First-principles data

Formula & Symmetry & Case & Theory & Remark & Calculated energy band gap [eV] & experimental value \\
\hline
lutetium aluminum tantalum oxide LuAlTa2O8 & P2, no. 3 & - & DSH & - & 6.2 & - \\
Al2MoW4 intermetallic & R-3m, no. 166 & - & r2SCAN+D3(BJ) & - & 0.0 & - \\
KBaBi intermetallic & - & (11-20)-cut slab, about 12 Å thick, with rubidium in place of the outermost potassium & HSE & - & 0.2 & - \\
MnPt2Cu6 intermetallic & C2/m, no. 12 & (100) surface plane, 10.5 Å thin film & HSEsol & not the ground state & 0.0 & - \\
Mg3BN3 & P63/m, no. 176 & - & sX-LDA & - & 2.7 & - \\
ScTi4Rh5 intermetallic & P4/mmm, no. 123 & (110) surface plane, 8.4 Å thin film & HSE & - & 0.0 & - \\
(010)-oriented Ga2Ge2O7 surface & P21/c, no. 14 & 4.9 Å thin film & DFT-LDA & - & 1.9 & - \\
HgZnCuBSe4 & C2, no. 5 & - & M05 & - & 2.4 & - \\
TiRh2 intermetallic & Cmmm, no. 65 & - & r²SCAN & - & 0.0 & - \\
(11-20)-oriented Y2TeS surface & R3m, no. 160 & 9.9 Å thin film & HSE & - & 0.0 & - \\
TaNb2W2Mo & Amm2 & (010) surface, 6.8 Å film & HSE & - & 0.0 & - \\
orthorhombic perovskite TiMgO3 & - & - & HSE & - & 4.0 & TiMgO3 (geikielite, R-3): band gap = 3.7 eV \\
Mg2HgS3 & Fdd2 & (010) surface, 6.1 Å film & HSE12 & - & 3.6 & - \\
palladium tin germanide Pd7SnGe2 & I4/mmm, no. 139 & (100) surface plane, 4.0 Å thin film & HISS & - & 0.0 & - \\
LaRhGeO & P4/nmm & - & HSE & - & 0.0 & - \\
hafnium titanium carbide Hf2TiC2 & C2/m, no. 12 & - & vdW-DF3-opt1 & - & 0.0 & - \\
MnPt5 intermetallic & Cmmm, no. 65 & (010) surface plane, 11.7 Å thin film & PBEsol+DMFT & - & 0.0 & - \\
ZrNb5Ir2 & P-4m2 & - & r²SCAN & - & 0.0 & - \\
CaNiRuGe2 & I-4m2 & (100) surface, 6.0 Å film & HSE & - & 0.0 & - \\
Mn5Ir intermetallic & P-62m, no. 189 & (10-10) surface plane, 7.6 Å thin film & HSE & - & 0.0 & - \\
TiTaSn intermetallic & I4/mmm, no. 139 & (001) surface plane, 7.3 Å thin film & rVV10 & - & 0.0 & - \\
indium aluminum fluoride In2AlF6 & C2/m, no. 12 & (010) surface plane, 3.6 Å thin film & GGA-PBEsol & - & 0.0 & - \\
Ta2WMn intermetallic & - & (100)-cut slab, ≈9-Å-thick layer, film plane {110} in the underlying cubic frame, outermost Mn exchanged for Cu & HSE12s+SOC & - & 0.0 & - \\
FrOsF6 & R-3 & (11-20) surface, 12.1 Å film & HSE & - & 3.5 & - \\
Rh4NiIn5 intermetallic & P4/mmm, no. 123 & - & r2SCAN+rVV10 & - & 0.0 & - \\
LaNiCuGa intermetallic & R3m, no. 160 & (11-20) surface plane, 4.2 Å thin film & HSE & - & 0.0 & - \\
PtCu2Al intermetallic & C2/m, no. 12 & (010) surface plane, 8.3 Å thin film & HSE & - & 0.0 & - \\
In3AsSb2 & Cmc21 & (010) surface, 9.3 Å film & GGA-PBEsol & - & 0.0 & - \\
YF3 & P-3c1 & (0001) surface, 10.4 Å film & GGA-PBEsol & - & 7.4 & - \\
FeCr2S4 & C2/m & (010) surface, 6.2 Å film & PBEsol+DMFT & - & 0.0 & - \\
sodium silver aluminum selenide NaAgAl2Se4 & I-4, no. 82 & - & EV93 & - & 2.3 & - \\
lanthanum thallium telluride LaTl5Te4 & C2/m, no. 12 & (010) surface plane, 9.2 Å thin film & HSE & - & 1.7 & - \\